Calculated properties

1. CaTb2Te4 (P2/m): r²SCAN+rVV10 energy separation between the two highest valence bands 0.00 eV
2. La3Ir4Al7 (C2/m, monoclinic): r²SCAN bulk elastic modulus 111 GPa
3. CrO(PO4) (P4/n, tetragonal): r²SCAN+U+rVV10 effective density of states in the valence band at 300 K 1.6e+21 per cm³, separation of the two highest valence bands in the VBM spin channel 0.00 eV, magnitude of the VBM offset between spin channels 0.52 eV
4. LiCuPdO4 (Imma, orthorhombic): r²SCAN hull distance 0.0 meV per atom, cohesion energy 3.97 eV per atom, D_calc 5.48 g cm⁻³